Simulation summary

Crystal; Space group; Functional; Result; measured
Ni6Ga2B; Fm-3m; r2SCAN; "small-sphere absorption in water over the 400–700 nm range 24 μm²/μm³; small-sphere absorption in water over the 700–1350 nm range 3.7 μm²/μm³"; -
Fe6OF11; Cm, monoclinic; r²SCAN+U; "band gap pressure coefficient -11.5 meV/GPa; calculated V(dE_g/dV) 1.30 eV; logarithmic derivative of the magnetic moment with respect to volume 0.08; bulk modulus (K) 113 GPa"; -
SrNi3Cu9; C2/m, monoclinic; r2SCAN; "average Bader volume of Sr 16.1 Å3; average Bader volume of Ni 12.5 Å3; average Bader volume of Cu 12.9 Å3"; -
WN2; Fd-3m, cubic; r2SCAN; "shear modulus G 28.2 GPa; Young's modulus E 78.9 GPa; ν 0.40; mass density 4.58 g/cm³; bulk modulus (K) 131 GPa; universal anisotropy factor AU 0.25"; WN2 (phase not stated): density = 7.7 g/cm³ (298 K)
MgVGe; P4/nmm; r2SCAN; "interband part of Im ε(ω) at a photon energy of 3 eV 15; interband part of Im ε(ω) at a photon energy of 5 eV 9.2"; -
CuAlCr4Se8; F-43m, cubic; r²SCAN shifted to the HSE06 gap; "α_dir(589 nm) 16 per μm; theoretical maximum power conversion efficiency of a 0.5 μm thick solar cell from direct absorption 20.5 %"; -
NaTl2RuCl6; Fm-3m, cubic; r²SCAN+rVV10; volume per atom 25 Å³ per atom; -
Tm5Sb3; Pnma, orthorhombic; r²SCAN+rVV10; electronic density of states at the Fermi level N(EF) 0.62 per eV per atom; -